Relaxed structures from a DFT study of these cases:
- a 2-atom Sb cluster on TiN(111), with a full layer of NH in the places of the next N
- a single Sb adatom on TiN(111), with a full layer of NH in the places of the next N
- a 3-atom Sb cluster on TiN(111), with a full layer of NH in the places of the next N
- a 4-atom Sb cluster on TiN(111), with a full layer of NH in the places of the next N
- a 5-atom Sb cluster on TiN(111), with a full layer of NH in the places of the next N
- a 6-atom Sb cluster on TiN(111), with a full layer of NH in the places of the next N

They can include metastable forms and reference structures, such as a clean host or a free molecule. Learned potentials proposed many of the starting structures, and made any amorphous part.

A slab (H12N48O12SbTi48), relaxed in r2SCAN+rVV10 with the first 48 atoms held:
121
Lattice="10.3475 0 0 -5.1737 8.9612 0 0 0 28.9" pbc="T T F"
O 1.725 0 2
O 6.898 0 2
O -0.862 1.494 2
O 4.311 1.494 2
O 1.725 2.987 2
O 6.898 2.987 2
O -0.862 4.481 2
O 4.311 4.481 2
O -3.449 5.974 2
O 1.725 5.974 2
O -0.862 7.468 2
O 4.311 7.468 2
Ti 3.449 0 2.95
Ti 8.623 0 2.95
Ti 0.862 1.494 2.95
Ti 6.036 1.494 2.95
Ti -1.725 2.987 2.95
Ti 3.449 2.987 2.95
Ti 0.862 4.481 2.95
Ti 6.036 4.481 2.95
Ti -1.725 5.974 2.95
Ti 3.449 5.974 2.95
Ti -4.312 7.468 2.95
Ti 0.862 7.468 2.95
N 0 0 4.17
N 5.174 0 4.17
N 2.587 1.494 4.17
N 7.761 1.494 4.17
N 0 2.987 4.17
N 5.174 2.987 4.17
N -2.587 4.481 4.17
N 2.587 4.481 4.17
N 0 5.974 4.17
N 5.174 5.974 4.17
N -2.587 7.468 4.17
N 2.587 7.468 4.17
Ti 1.725 0 5.389
Ti 6.898 0 5.389
Ti -0.862 1.494 5.389
Ti 4.311 1.494 5.389
Ti 1.725 2.987 5.389
Ti 6.898 2.987 5.389
Ti -0.862 4.481 5.389
Ti 4.311 4.481 5.389
Ti -3.449 5.974 5.389
Ti 1.725 5.974 5.389
Ti -0.862 7.468 5.389
Ti 4.311 7.468 5.389
N 3.451 0.003 6.612
N 0.863 1.494 6.614
N 6.038 1.494 6.61
N -1.724 2.986 6.609
N 3.448 2.989 6.61
N 0.86 4.482 6.611
N 6.037 4.482 6.606
N -1.724 5.977 6.609
N 3.448 5.974 6.61
N -4.309 7.469 6.609
N 0.862 7.469 6.614
N 3.451 8.96 6.611
Ti 5.179 0.007 7.836
Ti 2.59 1.502 7.836
Ti 7.766 1.49 7.833
Ti -0.004 2.988 7.835
Ti 5.175 2.989 7.819
Ti -2.585 4.483 7.818
Ti 2.581 4.483 7.833
Ti -0.005 5.979 7.835
Ti 5.175 5.977 7.818
Ti -2.582 7.477 7.832
Ti 2.589 7.465 7.835
Ti -5.168 8.96 7.835
N 4.309 1.489 9.048
N 6.902 2.983 9.037
N -0.855 4.482 9.048
N 4.306 4.482 9.037
N -3.445 5.981 9.036
N 4.309 7.475 9.048
N 1.724 0 9.055
N 6.899 0.003 9.054
N -0.863 1.497 9.054
N 1.727 2.989 9.054
N 1.728 5.976 9.054
N -0.863 7.467 9.055
Ti 8.616 0.021 10.306
Ti 0.865 1.498 10.295
Ti 6.027 1.511 10.297
Ti -1.728 3.008 10.298
Ti 3.469 2.988 10.297
Ti 0.883 4.485 10.306
Ti 6.038 4.485 10.251
Ti -1.728 5.962 10.298
Ti 3.469 5.982 10.298
Ti 0.865 7.472 10.295
Ti 6.027 7.459 10.298
Ti -1.732 8.949 10.306
N 5.179 2.997 11.339
N 7.752 4.482 11.339
N 5.179 5.968 11.339
N -0.001 0.002 11.353
N 5.173 0.002 11.353
N 2.589 1.494 11.353
N 7.757 1.503 11.358
N 0.002 2.99 11.353
N 2.597 4.483 11.358
N 0.002 5.974 11.353
N -2.591 7.461 11.358
N 2.588 7.471 11.353
H 5.176 0.029 12.369
H 2.611 1.511 12.369
H 7.697 1.596 12.37
H -0.032 2.996 12.368
H 5.222 3.07 12.39
H 2.707 4.477 12.37
H 7.658 4.48 12.388
H 5.225 5.885 12.388
H -0.031 5.959 12.368
H -2.65 7.359 12.37
H 2.611 7.445 12.368
H 5.176 8.927 12.368
Sb 6.031 4.471 14.199

A slab (H12N48O12SbTi48), relaxed in r2SCAN+rVV10 with the first 48 atoms held:
121
Lattice="10.3475 0 0 -5.1737 8.9612 0 0 0 28.9" pbc="T T F"
O 1.725 0 2
O 6.898 0 2
O -0.862 1.494 2
O 4.311 1.494 2
O 1.725 2.987 2
O 6.898 2.987 2
O -0.862 4.481 2
O 4.311 4.481 2
O -3.449 5.974 2
O 1.725 5.974 2
O -0.862 7.468 2
O 4.311 7.468 2
Ti 3.449 0 2.95
Ti 8.623 0 2.95
Ti 0.862 1.494 2.95
Ti 6.036 1.494 2.95
Ti -1.725 2.987 2.95
Ti 3.449 2.987 2.95
Ti 0.862 4.481 2.95
Ti 6.036 4.481 2.95
Ti -1.725 5.974 2.95
Ti 3.449 5.974 2.95
Ti -4.312 7.468 2.95
Ti 0.862 7.468 2.95
N 0 0 4.17
N 5.174 0 4.17
N 2.587 1.494 4.17
N 7.761 1.494 4.17
N 0 2.987 4.17
N 5.174 2.987 4.17
N -2.587 4.481 4.17
N 2.587 4.481 4.17
N 0 5.974 4.17
N 5.174 5.974 4.17
N -2.587 7.468 4.17
N 2.587 7.468 4.17
Ti 1.725 0 5.389
Ti 6.898 0 5.389
Ti -0.862 1.494 5.389
Ti 4.311 1.494 5.389
Ti 1.725 2.987 5.389
Ti 6.898 2.987 5.389
Ti -0.862 4.481 5.389
Ti 4.311 4.481 5.389
Ti -3.449 5.974 5.389
Ti 1.725 5.974 5.389
Ti -0.862 7.468 5.389
Ti 4.311 7.468 5.389
N 3.45 0.002 6.612
N 0.862 1.493 6.612
N 6.036 1.493 6.607
N -1.723 2.988 6.606
N 3.446 2.988 6.61
N 0.862 4.483 6.612
N 6.036 4.482 6.606
N -1.722 5.978 6.609
N 3.449 5.974 6.612
N -4.309 7.468 6.612
N 0.864 7.469 6.612
N 3.452 8.959 6.61
Ti 5.178 0.007 7.831
Ti 2.583 1.497 7.839
Ti 7.765 1.491 7.817
Ti -0.004 2.99 7.83
Ti 5.17 2.99 7.817
Ti -2.583 4.488 7.817
Ti 2.583 4.482 7.838
Ti 0.002 5.982 7.838
Ti 5.177 5.972 7.83
Ti -2.582 7.474 7.838
Ti 2.592 7.467 7.839
Ti -5.171 8.958 7.838
N -0.858 1.492 9.044
N 4.307 1.493 9.044
N 6.899 2.988 9.021
N -0.858 4.485 9.044
N 4.307 4.484 9.044
N -3.448 5.98 9.044
N 1.726 8.957 9.044
N 1.725 0.002 9.059
N 1.73 2.989 9.056
N 1.726 5.975 9.059
N -0.864 7.465 9.056
N 4.31 7.473 9.056
Ti 8.612 0.027 10.312
Ti 0.871 1.503 10.302
Ti 6.041 1.502 10.269
Ti -1.728 2.991 10.269
Ti 3.478 2.991 10.312
Ti 0.872 4.48 10.302
Ti 6.041 4.48 10.27
Ti -1.735 5.955 10.312
Ti 3.453 5.987 10.302
Ti 0.857 7.468 10.302
Ti 6.03 7.475 10.301
Ti -1.721 8.956 10.302
N 5.177 0.007 11.349
N 7.749 1.517 11.339
N -0.005 2.989 11.349
N 5.199 2.989 11.339
N 7.749 4.46 11.34
N 5.177 5.971 11.349
N -0.001 0.007 11.358
N 2.594 1.494 11.358
N 2.593 4.483 11.358
N -0.001 5.97 11.358
N -2.59 7.465 11.358
N 2.584 7.474 11.358
H 10.313 0.022 12.373
H 5.229 0.095 12.362
H 2.623 1.504 12.373
H 7.679 1.628 12.383
H -0.116 2.984 12.361
H 5.331 2.984 12.383
H 7.679 4.339 12.383
H 2.624 4.462 12.373
H -0.034 5.944 12.373
H 5.229 5.873 12.361
H -2.597 7.423 12.373
H 2.577 7.504 12.373
Sb 6.898 2.987 14.304

A slab (H12N48O12SbTi48, net moment 1.2 μB), relaxed in r2SCAN+rVV10 with the first 48 atoms held:
121
Lattice="10.3475 0 0 -5.1737 8.9612 0 0 0 28.9" pbc="T T F"
O 1.725 0 2
O 6.898 0 2
O -0.862 1.494 2
O 4.311 1.494 2
O 1.725 2.987 2
O 6.898 2.987 2
O -0.862 4.481 2
O 4.311 4.481 2
O -3.449 5.974 2
O 1.725 5.974 2
O -0.862 7.468 2
O 4.311 7.468 2
Ti 3.449 0 2.95
Ti 8.623 0 2.95
Ti 0.862 1.494 2.95
Ti 6.036 1.494 2.95
Ti -1.725 2.987 2.95
Ti 3.449 2.987 2.95
Ti 0.862 4.481 2.95
Ti 6.036 4.481 2.95
Ti -1.725 5.974 2.95
Ti 3.449 5.974 2.95
Ti -4.312 7.468 2.95
Ti 0.862 7.468 2.95
N 0 0 4.17
N 5.174 0 4.17
N 2.587 1.494 4.17
N 7.761 1.494 4.17
N 0 2.987 4.17
N 5.174 2.987 4.17
N -2.587 4.481 4.17
N 2.587 4.481 4.17
N 0 5.974 4.17
N 5.174 5.974 4.17
N -2.587 7.468 4.17
N 2.587 7.468 4.17
Ti 1.725 0 5.389
Ti 6.898 0 5.389
Ti -0.862 1.494 5.389
Ti 4.311 1.494 5.389
Ti 1.725 2.987 5.389
Ti 6.898 2.987 5.389
Ti -0.862 4.481 5.389
Ti 4.311 4.481 5.389
Ti -3.449 5.974 5.389
Ti 1.725 5.974 5.389
Ti -0.862 7.468 5.389
Ti 4.311 7.468 5.389
N 8.621 0.005 6.607
N 0.862 1.49 6.61
N 6.034 1.496 6.607
N -1.722 2.988 6.606
N 3.447 2.984 6.607
N 0.866 4.481 6.607
N 6.037 4.481 6.605
N -1.72 5.975 6.607
N 3.449 5.976 6.605
N -4.312 7.467 6.606
N 0.862 7.47 6.606
N -1.728 8.959 6.61
Ti 5.173 0.003 7.821
Ti 2.587 1.494 7.83
Ti 7.758 1.507 7.828
Ti 0.002 2.988 7.821
Ti 5.167 2.994 7.827
Ti -2.581 4.483 7.821
Ti 2.596 4.479 7.828
Ti 0.012 5.979 7.828
Ti 5.173 5.974 7.821
Ti -2.595 7.462 7.83
Ti 2.586 7.474 7.821
Ti 5.173 8.952 7.829
N 6.894 0.004 9.046
N -0.861 1.498 9.047
N 6.905 2.989 9.044
N -0.857 4.479 9.047
N -3.447 5.976 9.043
N 1.723 5.981 9.045
N -0.86 7.471 9.047
N 4.312 7.47 9.043
N 4.308 1.492 9.052
N 1.725 2.983 9.052
N 4.313 4.484 9.051
N -3.459 8.944 9.061
Ti 6.083 4.454 10.213
Ti 3.403 6 10.218
Ti 8.618 0 10.272
Ti 0.858 1.487 10.291
Ti 6.031 1.496 10.275
Ti -1.721 2.991 10.301
Ti 3.452 2.992 10.291
Ti 0.866 4.478 10.275
Ti -1.722 5.969 10.272
Ti 0.864 7.474 10.301
Ti 6.034 7.462 10.282
Ti -1.728 8.954 10.291
N 2.588 1.496 11.35
N 7.758 1.496 11.347
N -2.58 4.479 11.343
N 0.003 5.973 11.347
N -2.584 7.458 11.342
N 2.581 7.475 11.344
N 5.163 8.958 11.341
N 5.169 0.007 11.355
N 0.008 2.986 11.355
N 5.177 3.007 11.351
N 2.601 4.493 11.351
N 5.156 5.953 11.54
H 4.688 5.074 11.815
H 5.185 0.008 12.369
H 2.588 1.496 12.365
H 7.765 1.471 12.362
H 0.001 2.999 12.369
H 5.252 2.966 12.365
H 2.538 4.538 12.365
H 7.666 4.574 12.355
H -0.021 5.967 12.362
H -2.563 7.416 12.363
H 2.716 7.437 12.355
H 5.115 8.952 12.363
Sb 5.476 6.524 13.561

A slab (H12N48O12SbTi48, net moment 1.3 μB), relaxed in RPBE with the first 48 atoms held:
121
Lattice="10.3475 0 0 -5.1737 8.9612 0 0 0 28.9" pbc="T T F"
O 1.725 0 2
O 6.898 0 2
O -0.862 1.494 2
O 4.311 1.494 2
O 1.725 2.987 2
O 6.898 2.987 2
O -0.862 4.481 2
O 4.311 4.481 2
O -3.449 5.974 2
O 1.725 5.974 2
O -0.862 7.468 2
O 4.311 7.468 2
Ti 3.449 0 2.95
Ti 8.623 0 2.95
Ti 0.862 1.494 2.95
Ti 6.036 1.494 2.95
Ti -1.725 2.987 2.95
Ti 3.449 2.987 2.95
Ti 0.862 4.481 2.95
Ti 6.036 4.481 2.95
Ti -1.725 5.974 2.95
Ti 3.449 5.974 2.95
Ti -4.312 7.468 2.95
Ti 0.862 7.468 2.95
N 0 0 4.17
N 5.174 0 4.17
N 2.587 1.494 4.17
N 7.761 1.494 4.17
N 0 2.987 4.17
N 5.174 2.987 4.17
N -2.587 4.481 4.17
N 2.587 4.481 4.17
N 0 5.974 4.17
N 5.174 5.974 4.17
N -2.587 7.468 4.17
N 2.587 7.468 4.17
Ti 1.725 0 5.389
Ti 6.898 0 5.389
Ti -0.862 1.494 5.389
Ti 4.311 1.494 5.389
Ti 1.725 2.987 5.389
Ti 6.898 2.987 5.389
Ti -0.862 4.481 5.389
Ti 4.311 4.481 5.389
Ti -3.449 5.974 5.389
Ti 1.725 5.974 5.389
Ti -0.862 7.468 5.389
Ti 4.311 7.468 5.389
N 8.621 0.005 6.641
N 0.862 1.489 6.643
N 6.034 1.497 6.64
N -1.722 2.989 6.639
N 3.447 2.984 6.641
N 0.866 4.481 6.64
N 6.037 4.482 6.639
N -1.72 5.975 6.64
N 3.45 5.976 6.639
N -4.312 7.467 6.639
N 0.863 7.47 6.639
N -1.728 8.959 6.643
Ti 5.172 0.003 7.877
Ti 2.587 1.494 7.886
Ti 7.758 1.507 7.884
Ti 0.003 2.987 7.878
Ti 5.167 2.995 7.885
Ti -2.581 4.485 7.879
Ti 2.597 4.479 7.886
Ti 0.013 5.979 7.884
Ti 5.173 5.973 7.881
Ti -2.594 7.461 7.888
Ti 2.587 7.474 7.879
Ti 5.171 8.952 7.887
N 6.895 0.005 9.119
N -0.861 1.497 9.12
N 4.307 1.493 9.125
N 1.726 2.983 9.125
N 6.904 2.991 9.118
N -0.857 4.48 9.12
N 4.314 4.485 9.129
N -3.448 5.975 9.12
N 1.726 5.981 9.12
N -0.86 7.471 9.121
N 4.311 7.468 9.12
N -3.459 8.943 9.135
Ti 6.082 4.455 10.315
Ti 3.405 6 10.321
Ti 8.619 0.001 10.365
Ti 0.858 1.487 10.385
Ti 6.032 1.496 10.366
Ti -1.72 2.991 10.393
Ti 3.452 2.992 10.386
Ti 0.866 4.478 10.367
Ti -1.722 5.971 10.365
Ti 0.863 7.473 10.393
Ti 6.033 7.46 10.381
Ti -1.728 8.955 10.384
N 5.169 0.007 11.475
N 10.338 0 11.461
N 2.588 1.495 11.472
N 7.758 1.496 11.467
N 0.007 2.986 11.475
N 5.177 3.004 11.473
N -2.576 4.476 11.464
N 2.597 4.49 11.472
N 0.003 5.973 11.467
N -2.582 7.461 11.463
N 2.576 7.477 11.465
N 5.159 5.963 11.704
H 4.692 5.067 11.95
H 5.183 0.01 12.495
H 2.584 1.489 12.492
H 7.762 1.475 12.487
H 0.004 2.999 12.495
H 5.247 2.955 12.492
H 2.532 4.529 12.492
H 7.685 4.559 12.482
H -0.015 5.967 12.487
H -2.589 7.422 12.49
H 2.694 7.447 12.483
H 5.134 8.936 12.49
Sb 5.464 6.514 13.762

A slab (H12N48O12SbTi48, net moment 1.1 μB), relaxed in PBEsol with the first 48 atoms held:
121
Lattice="10.3475 0 0 -5.1737 8.9612 0 0 0 28.9" pbc="T T F"
O 1.725 0 2
O 6.898 0 2
O -0.862 1.494 2
O 4.311 1.494 2
O 1.725 2.987 2
O 6.898 2.987 2
O -0.862 4.481 2
O 4.311 4.481 2
O -3.449 5.974 2
O 1.725 5.974 2
O -0.862 7.468 2
O 4.311 7.468 2
Ti 3.449 0 2.95
Ti 8.623 0 2.95
Ti 0.862 1.494 2.95
Ti 6.036 1.494 2.95
Ti -1.725 2.987 2.95
Ti 3.449 2.987 2.95
Ti 0.862 4.481 2.95
Ti 6.036 4.481 2.95
Ti -1.725 5.974 2.95
Ti 3.449 5.974 2.95
Ti -4.312 7.468 2.95
Ti 0.862 7.468 2.95
N 0 0 4.17
N 5.174 0 4.17
N 2.587 1.494 4.17
N 7.761 1.494 4.17
N 0 2.987 4.17
N 5.174 2.987 4.17
N -2.587 4.481 4.17
N 2.587 4.481 4.17
N 0 5.974 4.17
N 5.174 5.974 4.17
N -2.587 7.468 4.17
N 2.587 7.468 4.17
Ti 1.725 0 5.389
Ti 6.898 0 5.389
Ti -0.862 1.494 5.389
Ti 4.311 1.494 5.389
Ti 1.725 2.987 5.389
Ti 6.898 2.987 5.389
Ti -0.862 4.481 5.389
Ti 4.311 4.481 5.389
Ti -3.449 5.974 5.389
Ti 1.725 5.974 5.389
Ti -0.862 7.468 5.389
Ti 4.311 7.468 5.389
N 8.622 0.004 6.593
N 0.863 1.49 6.596
N 6.034 1.496 6.593
N -1.722 2.988 6.592
N 3.447 2.984 6.594
N 0.865 4.481 6.593
N 6.037 4.481 6.591
N -1.72 5.975 6.593
N 3.449 5.976 6.591
N -4.311 7.468 6.592
N 0.861 7.471 6.592
N -1.728 8.96 6.596
Ti 5.171 0.004 7.801
Ti 2.588 1.495 7.807
Ti 7.758 1.506 7.805
Ti 0.004 2.987 7.801
Ti 5.168 2.992 7.804
Ti -2.579 4.482 7.797
Ti 2.594 4.478 7.805
Ti 0.011 5.979 7.805
Ti 5.173 5.974 7.798
Ti -2.593 7.463 7.807
Ti 2.584 7.475 7.797
Ti 5.173 8.954 7.806
N 6.894 0.005 9.014
N -0.862 1.499 9.014
N 4.307 1.492 9.021
N 1.725 2.982 9.021
N 6.905 2.989 9.01
N -0.857 4.479 9.014
N 4.313 4.483 9.016
N -3.446 5.976 9.006
N 1.723 5.981 9.011
N -0.858 7.471 9.014
N 4.311 7.47 9.007
N -3.459 8.944 9.028
Ti 8.62 0 10.225
Ti 0.857 1.486 10.248
Ti 6.032 1.496 10.229
Ti 3.451 2.991 10.247
Ti 0.865 4.478 10.23
Ti 6.082 4.453 10.167
Ti -1.723 5.971 10.226
Ti 3.403 5.999 10.171
Ti 6.032 7.46 10.24
Ti -1.728 8.953 10.248
Ti -1.722 2.993 10.255
Ti 0.866 7.473 10.256
N 5.17 0.007 11.311
N 10.333 -0.001 11.297
N 2.587 1.495 11.308
N 7.758 1.496 11.303
N 0.007 2.987 11.311
N 5.177 3.012 11.309
N -2.583 4.481 11.301
N 2.604 4.495 11.308
N 0.003 5.973 11.303
N -2.58 7.455 11.298
N 2.585 7.472 11.301
N 5.155 5.95 11.477
H 4.681 5.055 11.756
H 5.186 0.006 12.335
H 2.578 1.479 12.332
H 7.767 1.47 12.326
H -0.001 3 12.334
H 5.259 2.974 12.331
H 2.542 4.549 12.33
H 7.646 4.599 12.319
H -0.022 5.968 12.326
H -2.609 7.404 12.333
H 2.748 7.432 12.319
H 5.129 8.912 12.333
Sb 5.509 6.579 13.462

A slab (H12N48O12SbTi48), relaxed in r2SCAN+rVV10 with the first 48 atoms held:
121
Lattice="10.3475 0 0 -5.1737 8.9612 0 0 0 28.9" pbc="T T F"
O 1.725 0 2
O 6.898 0 2
O -0.862 1.494 2
O 4.311 1.494 2
O 1.725 2.987 2
O 6.898 2.987 2
O -0.862 4.481 2
O 4.311 4.481 2
O -3.449 5.974 2
O 1.725 5.974 2
O -0.862 7.468 2
O 4.311 7.468 2
Ti 3.449 0 2.95
Ti 8.623 0 2.95
Ti 0.862 1.494 2.95
Ti 6.036 1.494 2.95
Ti -1.725 2.987 2.95
Ti 3.449 2.987 2.95
Ti 0.862 4.481 2.95
Ti 6.036 4.481 2.95
Ti -1.725 5.974 2.95
Ti 3.449 5.974 2.95
Ti -4.312 7.468 2.95
Ti 0.862 7.468 2.95
N 0 0 4.17
N 5.174 0 4.17
N 2.587 1.494 4.17
N 7.761 1.494 4.17
N 0 2.987 4.17
N 5.174 2.987 4.17
N -2.587 4.481 4.17
N 2.587 4.481 4.17
N 0 5.974 4.17
N 5.174 5.974 4.17
N -2.587 7.468 4.17
N 2.587 7.468 4.17
Ti 1.725 0 5.389
Ti 6.898 0 5.389
Ti -0.862 1.494 5.389
Ti 4.311 1.494 5.389
Ti 1.725 2.987 5.389
Ti 6.898 2.987 5.389
Ti -0.862 4.481 5.389
Ti 4.311 4.481 5.389
Ti -3.449 5.974 5.389
Ti 1.725 5.974 5.389
Ti -0.862 7.468 5.389
Ti 4.311 7.468 5.389
N 8.617 0 6.608
N 0.863 1.491 6.608
N 6.033 1.495 6.608
N -1.721 2.985 6.606
N 3.45 2.989 6.607
N 0.865 4.478 6.608
N 6.042 4.48 6.611
N -1.722 5.969 6.608
N 3.446 5.979 6.611
N 0.859 7.47 6.606
N 6.034 7.465 6.607
N -1.727 8.96 6.608
Ti 2.588 1.496 7.825
Ti 7.755 1.503 7.828
Ti 0.004 2.978 7.829
Ti 5.169 2.991 7.835
Ti -2.572 4.468 7.842
Ti 2.593 4.479 7.835
Ti 0.011 5.974 7.828
Ti 5.17 5.969 7.832
Ti -2.591 7.458 7.818
Ti 2.569 7.474 7.842
Ti -0.01 8.96 7.828
Ti 5.167 8.952 7.818
N 4.301 1.498 9.05
N 1.734 2.98 9.05
N -3.444 5.98 9.043
N 4.314 7.475 9.043
N -3.451 8.958 9.04
N 6.887 0.004 9.053
N 9.482 1.494 9.051
N 6.894 2.986 9.058
N -0.853 4.473 9.053
N 4.31 4.478 9.054
N 1.726 5.97 9.058
N -0.861 7.465 9.051
Ti 6.047 1.446 10.221
Ti 3.432 2.958 10.245
Ti 0.816 4.466 10.22
Ti 6.046 4.519 10.243
Ti 3.478 6.002 10.243
Ti 3.452 0 10.283
Ti 8.623 0.002 10.271
Ti 0.861 1.496 10.283
Ti 8.609 2.986 10.308
Ti -1.723 5.975 10.271
Ti -4.309 7.471 10.293
Ti 0.868 7.456 10.308
N 2.574 1.472 11.329
N 5.19 6.002 11.322
N 5.172 0.001 11.355
N 10.342 0.006 11.351
N 7.731 1.503 11.369
N 0.002 2.986 11.355
N 7.757 4.485 11.353
N 0.023 5.953 11.369
N -2.579 7.466 11.351
N 2.592 7.467 11.353
N 5.147 3.103 11.562
N 2.701 4.515 11.562
H 5.878 2.621 12.098
H 1.917 4.906 12.098
H 5.112 5.867 12.341
H 5.15 0.026 12.371
H 7.817 1.387 12.375
H 2.601 1.517 12.353
H 0.034 2.979 12.371
H 7.702 4.526 12.366
H -0.119 5.969 12.375
H 2.655 7.439 12.367
H -2.601 7.473 12.366
H -5.162 8.951 12.366
Sb 3.876 3.726 13.156

A slab (H12N48O12SbTi48), relaxed in RPBE with the first 48 atoms held:
121
Lattice="10.3475 0 0 -5.1737 8.9612 0 0 0 28.9" pbc="T T F"
O 1.725 0 2
O 6.898 0 2
O -0.862 1.494 2
O 4.311 1.494 2
O 1.725 2.987 2
O 6.898 2.987 2
O -0.862 4.481 2
O 4.311 4.481 2
O -3.449 5.974 2
O 1.725 5.974 2
O -0.862 7.468 2
O 4.311 7.468 2
Ti 3.449 0 2.95
Ti 8.623 0 2.95
Ti 0.862 1.494 2.95
Ti 6.036 1.494 2.95
Ti -1.725 2.987 2.95
Ti 3.449 2.987 2.95
Ti 0.862 4.481 2.95
Ti 6.036 4.481 2.95
Ti -1.725 5.974 2.95
Ti 3.449 5.974 2.95
Ti -4.312 7.468 2.95
Ti 0.862 7.468 2.95
N 0 0 4.17
N 5.174 0 4.17
N 2.587 1.494 4.17
N 7.761 1.494 4.17
N 0 2.987 4.17
N 5.174 2.987 4.17
N -2.587 4.481 4.17
N 2.587 4.481 4.17
N 0 5.974 4.17
N 5.174 5.974 4.17
N -2.587 7.468 4.17
N 2.587 7.468 4.17
Ti 1.725 0 5.389
Ti 6.898 0 5.389
Ti -0.862 1.494 5.389
Ti 4.311 1.494 5.389
Ti 1.725 2.987 5.389
Ti 6.898 2.987 5.389
Ti -0.862 4.481 5.389
Ti 4.311 4.481 5.389
Ti -3.449 5.974 5.389
Ti 1.725 5.974 5.389
Ti -0.862 7.468 5.389
Ti 4.311 7.468 5.389
N 3.446 -0.001 6.642
N 8.617 -0.001 6.641
N 0.863 1.49 6.642
N 6.032 1.496 6.642
N -1.72 2.985 6.64
N 3.45 2.99 6.641
N 0.866 4.479 6.642
N 6.041 4.479 6.644
N -1.723 5.969 6.641
N 3.446 5.978 6.644
N 0.859 7.47 6.64
N 6.034 7.464 6.641
Ti 5.162 0 7.885
Ti 2.589 1.497 7.885
Ti 7.755 1.503 7.884
Ti 0.005 2.977 7.885
Ti 5.169 2.992 7.894
Ti -2.572 4.467 7.899
Ti 2.593 4.479 7.894
Ti 0.011 5.974 7.884
Ti 5.169 5.967 7.889
Ti -2.592 7.457 7.876
Ti 2.568 7.474 7.899
Ti 5.167 8.951 7.876
N 6.886 0.005 9.126
N 4.3 1.5 9.128
N 9.483 1.493 9.123
N 1.736 2.981 9.128
N 6.893 2.986 9.132
N -0.852 4.472 9.126
N 4.31 4.478 9.132
N -3.446 5.976 9.118
N 1.727 5.969 9.132
N -0.862 7.466 9.123
N 4.312 7.471 9.117
N -3.451 8.958 9.114
Ti 6.048 1.444 10.315
Ti 0.813 4.466 10.314
Ti 6.045 4.519 10.342
Ti 3.478 6.001 10.342
Ti 3.453 0.001 10.376
Ti 8.624 0.002 10.362
Ti 0.861 1.497 10.376
Ti 3.434 2.962 10.35
Ti 8.608 2.985 10.399
Ti -1.724 5.976 10.362
Ti -4.309 7.472 10.385
Ti 0.868 7.454 10.399
N 5.192 6.007 11.447
N 10.342 0.007 11.471
N 2.575 1.472 11.455
N 7.73 1.503 11.49
N -0.001 2.987 11.475
N -2.587 4.486 11.472
N 0.023 5.953 11.49
N -2.578 7.466 11.471
N 2.591 7.47 11.472
N 0 8.96 11.475
N 5.15 3.108 11.712
N 2.704 4.52 11.712
H 5.888 2.607 12.229
H 1.9 4.908 12.229
H 5.156 0.019 12.496
H 7.819 1.386 12.501
H 2.593 1.505 12.485
H 0.025 2.982 12.496
H 7.713 4.524 12.491
H 5.119 5.879 12.471
H -0.122 5.97 12.501
H 2.649 7.448 12.491
H -2.597 7.471 12.491
H -5.165 8.953 12.491
Sb 3.869 3.714 13.327
